DFT results

| Compound | Space group | Case | Functional | Remark | Result |
|---|---|---|---|---|---|
| (CH3)2NNH2 adsorbed on W(110) | - | - | RPBE//rev-vdW-DF2 | the same calculation in rev-vdW-DF2 missed its lab check | adsorption energy (negative if bound) -0.72 eV; formation energy (against CH4(g), NH3(g) and H2(g)) 3.19 eV |
| bixbyite indium sesquioxide | - | In-site Cr (Cr(In)), 6-fold O-coordinated In site, mean distance 2.18 Å, total magnetic moment 2 μB for q = +1 and 3 μB for q = 0, metastable configuration for q = +1 | DFT-r2SCAN | the host also self-traps holes; from an extrapolated curve; such barriers missed their lab check, and real ones can be far lower | classical capture barrier from the configuration-coordinate curves (hole capture at charge 0) 0.00 eV; Marcus capture barrier (hole capture at charge 0) 0.00 eV |
| the gas-phase dissociative electron attachment e⁻ + GeMe2Cl2 → GeMe2Cl⁻ + Cl | - | - | CCSD(T)//ωB97X-D3(BJ) | not checked against measurements | thermochemical threshold energy at 0 K 2.24 eV |
| C at the fcc Cu Σ13 (320)[001] symmetric tilt boundary | - | areal solute density 1/0.69 nm⁻² | DFT-PBEsol | only its sign in r2SCAN was checked against measurements | Rice-Wang change in the work of separation per solute atom (negative if embrittling) (solute at its most stable site on either fracture surface) -0.01 eV |
| the aqueous equilibrium [Ca(H2O)9]²⁺ + C4H4O6²⁻ ⇌ [Ca(C4H4O6)(H2O)5] + 4 H2O | - | ligand, in any protonation state: L-tartrate | r2SCAN-D4/SMD//B3LYP-D4 with no outer waters | the same calculation in ωB97M-V/SMD missed its lab check; the method's mean absolute error on like measurements is 8.8 log units | log10 of the binding constant at 25 °C 9.4 |
| 4H-carborundum | - | interstitial Mg (Mg(i)) | DD-RSH-CAM | - | distance from the Mg atom to its nearest neighbour, C (charge +2) 2.02 Å |
| amorphous Si3N4 with 4.3 NH2 and 4.3 NH per nm², carrying the product of N-H* + RuCp2 → N-Ru(C5H5)* + CpH | - | H2 adsorbed, 1.16 nm² supercell, gas pressure 10 Pa | transition-state theory on optB88-vdW//r2SCAN+rVV10 | not checked against measurements; one patch of a glass that a learned potential made; the reference surface relaxed to a lower form; the slab has a lower form | log10 of the equilibrium fractional coverage by the intact molecule, ignoring reactions (250 °C) -8.0 |
| Mo(110) with adsorbed MoO2F | - | - | RPBE//rev-vdW-DF2 | the same calculation in rev-vdW-DF2 missed its lab check | adsorption energy (negative if bound) -3.82 eV; formation energy (against Mo(s), HF(g), H2O(g) and H2(g)) -2.45 eV |
| indium gallium zinc oxide | P2/m | O-site P (P(O)), Ga and Zn ordered in rows, charge 0, spin 1/2, on the O site with 2 Ga and 2 Zn at a mean 2.03 Å, about Cs symmetry, nucleus: O with 2 Ga at 1.86 to 1.87 Å and 1 Zn at 2.04 Å, 2.96 Å from the atom with the most spin | DD-PBE0 on HSE06 geometries | this charge is never the stable one | isotropic ¹⁷O hyperfine coupling a -29.9 MHz; axial ¹⁷O hyperfine coupling b (A∥ = a + 2b) -6.44 MHz; quadrupole coupling eQVzz/h of ¹⁷O 6.44 MHz; net spin on the atom (in its Voronoi cell) 0.038 electrons |
| hydroxylated m-ZrO2(-111) with 4.5 bridging OH/nm² | - | tetrakis(dimethylamido)zirconium adsorbed on a full inhibitor layer of bis(dimethylamino)dimethylsilane (bound by SiMe2(NMe2)2 + H* → SiC4H12N* + C2H7N; 2.3 per nm²), less one molecule per cell,, in-plane cell area 1.33 nm² | transition-state theory on ωB97M-V//r2SCAN+rVV10 | not checked against measurements; with estimated vibrations | Arrhenius activation energy of molecular desorption (250 °C) 2.27 eV; log10 of the rate constant of molecular desorption in s⁻¹ (150 °C) -1.8; log10 of the rate constant of molecular desorption in s⁻¹ (250 °C) 3.4; log10 of the rate constant of molecular desorption in s⁻¹ (350 °C) 6.9 |
| amorphous SiO2 with an OH coverage of 4.1 nm⁻² | - | etch step (*O)3Si(OH) + HF(g) + NH3(g) → (*O)2SiF(OH) + *OH + NH3(g) (HF breaking the Si-O back bond, with NH3 as the proton's relay), Si site with initial Si–O bond lengths of 1.60, 1.63, 1.64 and 1.64 Å, cell area 1.45 nm² | r2SCAN+rVV10 | not checked against measurements; a better way to the gas may need less; one patch of a glass that a learned potential made; one site of one small amorphous model; the surface is metastable, as it has a lower form | desorption energy of the gaseous product 0.72 eV |
| (100) facet of TiN, N/Ti-terminated, with adsorbed NO | - | slab cell with a surface area of 1.07 nm² | rev-vdW-DF2 | not checked against measurements; a forced packing, past saturation | mean adsorption energy per adsorbate (negative if bound) (17.7 per nm²) -1.15 eV |
| bare Ru(0001) | - | reaction RuCpEt(CO)2 → Ru(C5H5)Et(CO)* + CO* (RuCpEt(CO)2 = dicarbonyl(cyclopentadienyl)(ethyl)ruthenium) at a full inhibitor layer of aniline (bound by aniline → C6H6N* + ½ H2; 1.9 per nm²), less one molecule per cell,, 1.57 nm² cell, gas at 10 Pa | transition-state theory on r2SCAN+rVV10 | not checked against measurements; with estimated vibrations | log10 of the net rate per site in s⁻¹, ignoring competing reactions (150 °C) 4.2; log10 of the net rate per site in s⁻¹, ignoring competing reactions (250 °C) 4.0; log10 of the net rate per site in s⁻¹, ignoring competing reactions (350 °C) 3.8 |
| amorphous HfO2 with an initial OH coverage of 6.7 nm⁻², after substitution of 6.7 OH/nm² by Cl | - | 1.20 nm² slab cell | r2SCAN+rVV10 | a rebuilt layer, which a real surface needn't reach; from a provisional projection; one patch of a glass that a learned potential made | mean Cl-Hf ICOHP (added Cl bonded to 2 Hf) -3.42 eV; mean Cl-Hf bond order ICOBI (added Cl bonded to 2 Hf) 0.51 |
| Si(111) with one Cl bonded to every outermost Si atom | - | etch step (*Si)SiCl3 + *Si-Cl → *Si-*Si + SiCl4(g), where the two that stay were already bonded before the step (SiCl4 leaving, with a neighbour's Cl; once the site has reacted with 2 HCl), 1.15 nm² slab cell | HSE06-D3(BJ)//r2SCAN+rVV10 with a CCSD(T) cluster correction | not checked against measurements; includes the strain of a crowded layer | reaction energy (to the adsorbed products, before desorption) -0.59 eV |
| amorphous InGaZnO_x (In/Ga/Zn molar ratio 2/3/1) | - | Ga atom (bonded to 4 O; 3.74 Å from the defect) at an O vacancy holding two H (charge 0; as two H on metals; the missing O was bonded to 1 In and 2 Ga; nearest metals Ga at 1.8 Å, In at 2.1 Å, Ga at 2.5 Å, Zn at 3.3 Å and Ga at 3.4 Å) | DFT-r2SCAN | such values missed their lab check; a learned potential made the glass | quadrupole coupling C_Q of ⁷¹Ga 28.6 MHz; field-gradient asymmetry η 0.49 |
| amorphous HfO2 on amorphous SiO2 | - | Si atom (bonded to 3 O at 1.65 to 1.68 Å; 1.6 Å from the defect's centre; 3.3 Å into the amorphous SiO2 from the interface) at an O vacancy (charge -1; spin moment 1 μB; 3.1 Å into the amorphous SiO2 from the interface) in a stack | PBEsol ΔSCF on HSE06 geometries | atoms' shifts narrowly missed their lab check; one small model of the interface; the mean of any spin-split line; the frozen core made Si's shifts 12% too large in test molecules | core-level Si 2p binding-energy shift (relative to the mean line inside the amorphous SiO2 without the defect) -2.14 eV |
| hydroxylated α-Al2O3(0001), with 15.3 bridging OH per nm² | - | reaction O-AlMe(OiPr)* → O-AlHMe* + Me2C=O (β-hydride elimination; following O-H* + AlMe2(OiPr) → O-AlMe(OiPr)* + CH4; the grafted Al is bonded to one O and one OH of the surface), 1.37 nm² cell | RPBE//r2SCAN+rVV10 | not checked against measurements | reaction energy (to the separated products) 1.62 eV; reaction energy (to the adsorbed products, before desorption) 1.60 eV; desorption energy of the gaseous product 0.02 eV |
| glassy SiO_x at x = 1.75 (Si40O70 structural model) | - | reaction Si-O + HF → Si-F + H-O of one molecule with one Si-O bond, one site chosen for a low TS energy: bond length 1.65 Å, Si under attack bound to 3 O and 1 Si, departing O bound to 2 Si, ∠Si–O–Si = 135° | rev-vdW-DF2 on r2SCAN+rVV10 geometries | barely checked against measurements; the glass is a bond-switching model; probably about 0.2 eV too low, to judge by coupled cluster on molecules | transition-state energy (relative to the free gas and the empty glass) 0.21 eV; activation barrier (from the molecule's lowest state beside the bond) 0.60 eV |
| bare anatase TiO2(101) | - | N atom (in C2H6N; bonded to 2 C, and to Ti of the surface) of the adsorbed product of the step Hf(NMe2)4 → Hf(NMe2)3* + NMe2*, coverage 0.86 per nm² | r2SCAN ΔSCF on r2SCAN+rVV10 geometries | not checked against measurements; the product may have lower forms | core-level N 1s binding-energy shift (relative to N bonded to 2 C and Hf in gaseous Hf(NMe2)4) -0.10 eV; initial-state part of the N 1s shift (relative to N bonded to 2 C and Hf in gaseous Hf(NMe2)4) 1.56 eV; final-state (screening) part of the N 1s shift (relative to N bonded to 2 C and Hf in gaseous Hf(NMe2)4) -1.66 eV |
| antipolar orthorhombic (Pbca) ZrO2 with Ge on 6.25% of the cation sites | - | clamped to the polar phase's (001) plane at -1% biaxial strain, in its own lowest orientation, one quasi-random Zr30Ge2O64 cell | DFT (LDA) | not checked against measurements | shortest edge of the pseudocubic cell 4.948 Å; middle edge of the pseudocubic cell 5.030 Å; longest edge of the pseudocubic cell 5.176 Å |
| wet-etch reaction in which aqueous HF2⁻ breaks the Si-Si bond of silicon modeled as a SiHF2-SiH3 cluster | - | 3 extra explicit H2O, [etchant] = 1 M, associative pathway | ωB97M-V/SMD//B3LYP-D4 | this method missed its lab check | gas-phase electronic part of the Gibbs energy barrier at 25 °C 132.8 kJ/mol; continuum solvation part of the Gibbs energy barrier at 25 °C -75.8 kJ/mol; zero-point part of the Gibbs energy barrier at 25 °C 0.4 kJ/mol; thermal enthalpy part of the Gibbs energy barrier at 25 °C -4.2 kJ/mol; entropic (-TΔS) part of the Gibbs energy barrier at 25 °C 9.0 kJ/mol |
| Ir(Ru) Σ11 (113)/[1-10] symmetric tilt grain boundary, fcc Ir host with Ru at the boundary | - | areal solute density 1/0.86 nm⁻² | DFT-r2SCAN | this method missed its lab check | segregation energy from a substitutional site in bulk Ir (negative if bound) (most stable site) -0.01 eV |
| gas-phase reaction SnMe4 + NH3 → SnMe3(NH2) + CH4 | - | - | r2SCAN-D4//PBE0-D3(BJ) | not checked against measurements; the barrier from the reactants' complex may be much higher | activation enthalpy at 298 K (one step, from separated reactants) 152.6 kJ/mol |